First-principles data

crystal, space group, theory, remark, formation energy [eV per atom], measured
rhombohedral platinum gallium silicide Pt6Ga8Si, "R-3, No. 148", PET-MAD-S 1.6 (machine-learned potential), -, -0.6, -
triclinic C10H6I6N2O2, "P-1, No. 2", HSE06+D3(BJ), doubtful: it includes the strain energy of another functional's geometry, -0.1, -
orthorhombic SnSSe, "Ima2, No. 46", rVV10, -, -0.3, -
rhombohedral yttrium scandium oxide Y3ScO6, "R3, No. 146", r2SCAN meta-GGA, -, -3.8, -
Zr3TaAu8, Immm, r2SCAN meta-GGA, -, -0.5, -
trigonal iron gallium sulfide Fe2Ga2S5, "P-3m1, No. 164", DFT-LDA, not the ground state; doubtful, -0.6, -
CrNi3, I4/mmm, DFT-LDA, -, 0.0, -
Ta2CrRu, Fm-3m, SevenNet-l3i5 (machine-learned potential), -, -0.3, -
tetragonal Mg5Hf3 intermetallic, "I4/mmm, No. 139", GGA-PBEsol, -, 0.2, -
Ta3TiC2Si2, P3m1, GGA-PBEsol, -, -0.7, -
hexagonal YPd2Al3 intermetallic, "P6/mmm, No. 191", PET-OMAD-S (machine-learned potential), -, -0.9, -
hexagonal Ni3AgInBi intermetallic, "P-6m2, No. 187", GGA-PBEsol, -, 0.3, -
monoclinic Hf2S3Se, "Cm, No. 8", vdW-DF-C09, doubtful: it relaxed to a cell whose proportions differ from the given one's by over 8%, -1.3, -
ScMo2AlIn3, Cm, GGA-PBEsol, -, 0.0, -
triclinic InGa3SbAs3, "P1, No. 1", DFT-LDA, doubtful: it includes the strain energy of another functional's geometry, -0.2, -
Ag2IrBr6, Fm-3m, AM05, -, 0.0, -
hexagonal Pd7AuIn4 intermetallic, "P-6m2, No. 187", PET-OMat-S (machine-learned potential), -, -0.4, -
cubic TaC, -, r2SCAN meta-GGA, -, -0.7, formation enthalpy -144.1 kJ/mol (298 K)
triclinic Zn2Cd3Hg3Se2Te6, "P1, No. 1", r2SCAN meta-GGA, -, -0.4, -
Cu3In2Sb, P4/mmm, GGA-PBEsol, -, 0.2, -
Mn3Fe3Ga2, Pmmm, r2SCAN meta-GGA, doubtful: it includes the strain energy of another functional's geometry, 0.0, -
ZrGeO4, I-4m2, r2SCAN meta-GGA, -, -2.6, -
tetragonal TiMnFe2 intermetallic, "P4/mmm, No. 123", RPA@PBEsol, doubtful: it includes the strain energy of another functional's geometry, -0.1, -
LaNiNb2O7Cl, P4/mmm, GGA-PBEsol, doubtful, -2.5, -